Calculations on gaseous CoF2 (name: cobalt difluoride) with ωB97X-D3(BJ) yield a harmonic normal-mode frequency no. 1 of 4 counted from the lowest of 163 1/cm, a harmonic normal-mode frequency no. 2 of 4 counted from the lowest of 164 1/cm, a harmonic normal-mode frequency no. 3 of 4 counted from the lowest of 599 1/cm and a harmonic normal-mode frequency no. 4 of 4 counted from the lowest of 753 1/cm.
With r2SCAN+rVV10, we obtain for the band of the Si-H stretch of SiH bonded to Ge and two Si (one mode per cell) at the reacting site before the step GeH3* → GeH* + H2(g) (at two bonded surface atoms (Ge-GeH3 and Ge-H)) on otherwise H-terminated Si(110) (slab model with a cell area of 1.3 nm²) a harm. freq. of 2149 1/cm, an anharmonic wavenumber ν̃_anh (Morse approximation) of 2070 1/cm and a harmonic frequency of the deuterated isotopologue (D replacing H) of 1546 1/cm.
With GGA-PBEsol, we obtain for the band of the rock of CH3 bonded to N (the 2nd highest in wavenumber of 4 such; one mode per cell) at the reacting site after the step O-H* + SiMe2(NMe2)2 → O-SiMe2(NMe2)* + HNMe2 on Q³ α-cristobalite SiO2(101) surface (4.9 SiOH nm⁻²) (slab model with a cell area of 1.6 nm²) (remark: such values missed their lab check in r2SCAN+rVV10; the product may have lower forms) a harm. freq. of 1168 1/cm.
Calculations on a substitutional phosphorus impurity at the indium site (P_In) in bixbyite In2O3 (Ia-3, cubic) (charge +2, C2 symmetry, local vibrational mode: the highest of 4) with RPBE at r2SCAN's lattice (remark: its lab check passed, but had no case like this) yield a harm. freq. of 927 1/cm.
Calculations on gaseous RhClBr (name: bromochlororhodium) with ωB97X-D3(BJ) yield a harmonic normal-mode frequency no. 1 of 4 counted from the lowest of 58 1/cm, a harmonic normal-mode frequency no. 2 of 4 counted from the lowest of 59 1/cm, a harmonic normal-mode frequency no. 3 of 4 counted from the lowest of 264 1/cm and a harmonic normal-mode frequency no. 4 of 4 counted from the lowest of 408 1/cm.
Calculations on a phosphorus–carbon defect pair (P_Si–C_i) in 4H-SiC (4H polytype, charge +1, Cs symmetry, local vibrational mode: the 2nd highest of 4, mainly a stretch of C-P) with r²SCAN (remark: the ground state's spin is unsure) yield a harm. freq. of 1039 1/cm and a harmonic frequency with one ¹²C atom 1.36 Å from the defect's C replaced by ¹³C of 1008 1/cm.
With rev-vdW-DF2, we obtain for the band of the O-H stretch of hydrogen-bonded OH bonded to two Hf (one mode per cell) at the reacting site after the step OH* + EtSH → SEt* + H2O on hydroxylated (-111) surface of monoclinic HfO2 with 2.3 terminal OH/nm² and 2.3 bridging OH/nm² (slab model with a cell area of 1.3 nm²) (remark: such values missed their lab check in r2SCAN+rVV10; the product may have lower forms) a harm. freq. of 3076 1/cm.
Calculations on the band of the Si-N stretch of NH2 bonded to Si (mixed with the motion of the slab's own bonds; one mode per cell) at the reacting site after the step N-MoF5* + NH3 → N-MoF4(NH2)* + HF (earlier: MoF6 binds at N-H and loses F as HF; one surface proton had also moved) on β-Si3N4(0001) with NH2 and NH coverages of 6.0 and 6.0 nm⁻² (slab model with a cell area of 1.5 nm²) with r2SCAN+rVV10 (remark: such values missed their lab check in r2SCAN+rVV10; the product may have lower forms; less sure, as it couples to atoms that were held) yield a harm. freq. of 846 1/cm and a harmonic frequency of the deuterated isotopologue (D replacing H) of 805 1/cm.
With r2SCAN+rVV10, we obtain for the band of the rock of CH3 bonded to N (mixed with the antisymmetric deformation of CH3 bonded to N; the highest in wavenumber of 3 such; one mode per cell) at the reacting site after the step O-H* + SiMe2(NMe2)2 → O-SiMe2(NMe2)* + HNMe2 on hydroxylated α-Al2O3(0001), with 15.3 bridging OH per nm² (1.4 nm² cell) (remark: such values missed their lab check in r2SCAN+rVV10; the product may have lower forms) a harm. freq. of 1293 1/cm and a harmonic frequency of the deuterated isotopologue (D replacing H) of 1196 1/cm.
With r2SCAN+rVV10, we obtain for a gain peak (mostly the symmetric C-H stretch of CH3 bonded to N) in the infrared difference spectrum (after less before, reacting groups only, field normal to the surface, 20 cm-1 line width) of the step Si-H* + Hf(NMe2)4 → Si-Hf(NMe2)3* + HNMe2 on H/Si0.5Ge0.5(100)-(2×1) with two H per dimer (one on each atom) (slab model with a cell area of 1.2 nm²) (remark: one random arrangement of the alloy; the product may have lower forms) a harm. freq. of 2944 1/cm.
With r2SCAN+rVV10, we obtain for the band of the skeletal bend at N bonded to two C and Ge (mixed with the Ge-N stretch of N bonded to two C and Ge; skeletal bend at Ge bonded to three Ge and N; one mode per cell) at the reacting site after the step Ge-H* + SiMe3(NMe2) → Ge-NMe2* + SiHMe3 on H-terminated Ge(100)-(2×1) (one H per dimer atom) (slab model with a cell area of 1.3 nm²) (remark: the product may have lower forms) a harm. freq. of 358 1/cm and a harmonic frequency of the deuterated isotopologue (D replacing H) of 312 1/cm.
Calculations on a sulfur–nitrogen defect pair (S_N–N_i) in wurtzite GaN (P6_3mc, hexagonal) (charge 0, Cs symmetry, local vibrational mode: the 4th highest of 4, shared by the defect's N and S, in a phonon gap) with r²SCAN (remark: its lab check passed, but had no case like this) yield a harm. freq. of 398 1/cm, a harmonic frequency with ³⁴S substituted for the defect's ³²S of 397 1/cm and a harmonic frequency ω with nitrogen-15 substituted for the defect's nitrogen-14 atom of 393 1/cm.
Calculations on the band of the torsion of CH3 bonded to N (mixed with the torsion of CH3 bonded to C; one mode per cell) at the reacting site after the step N-H* + Hf(NEtMe)4 → N-Hf(NEtMe)3* + HNEtMe on AlN(10-10) with NH2 and H coadsorbed one per site on all first-layer Al and N atoms respectively (slab model with a cell area of 0.9 nm²) with GGA-PBEsol (remark: the product may have lower forms; less sure, as it couples to atoms that were held) yield a harm. freq. of 290 1/cm.
Calculations on gaseous CrOF (name: fluorooxochromium) with ωB97X-D3(BJ) yield a harmonic normal-mode frequency no. 1 of 3 counted from the lowest of 172 1/cm, a harmonic normal-mode frequency no. 2 of 3 counted from the lowest of 677 1/cm and a harmonic normal-mode frequency no. 3 of 3 counted from the lowest of 1029 1/cm.
With r²SCAN, we obtain for N on O's site next to a vacancy of O in InGaZnO4 (P2/m) (Ga and Zn ordered in rows, charge +1, Cs symmetry, local vibrational mode: the only one) (remark: its lab check passed, but had no case like this) a harm. freq. of 806 1/cm and a harmonic frequency ω with nitrogen-15 substituted for the defect's nitrogen-14 atom of 783 1/cm.